Calculated properties

The reaction N-H* + Ru(tmm)(CO)3 → N-Ru(CO)3(tmm·H)* (Ru(tmm)(CO)3 = tricarbonyl(trimethylenemethane)ruthenium) at a full inhibitor layer of CF3COOH (bound by CF3COOH + NH2* → C2O2F3* + NH3; 3.4 per nm²) on non-crystalline Si$_{3}$N$_{4}$ with 4.3 surface NH$_{2}$ and 4.3 surface NH per square nanometer (supercell area of 1.16 nm²) was studied in HSE06-D3(BJ)//r2SCAN+rVV10 (remark: not checked against measurements; its edge-sharing tetrahedra may be unusually reactive; one patch of a glass that a learned potential made; the slab has a lower form), where its ΔE$_{rxn}$ (separated reactants → adsorbed products) equals 1.01 eV.
one added water molecule (whole or as two hydroxyls) in amorphous In-Zn oxide (In:Zn = 1:1) (at a site beside a void where it rests at charge 0 as two hydroxyls, with O bonded to Zn at 1.99 Å, Zn at 2.10 Å, In at 2.30 Å, and O bonded to In at 2.15 Å, In at 2.23 Å, Fermi level at the conduction band minimum, against water vapour) was studied in HSE06 (relaxed in HSE06) (remark: a learned potential made the glass; not checked against measurements, and a related check on crystals missed; without dispersion; one site in one model), where its E$_{f}$ (q = 0) equals -1.04 eV.